DFT results

At the DD-RSH-CAM level, Sr on Zn's site in MgZnSe2 [P-4m2] (an ordered alloy) shows a distance from the Sr atom to its nearest neighbour, Se (charge +2) of 2.88 Å, a displacement of the Sr atom from the lattice site (charge +2) of 1.58 Å, a distance from the Sr atom to its nearest neighbour, Se (charge 0) of 2.87 Å and a displacement of the Sr atom from the lattice site (charge 0) of 0.01 Å.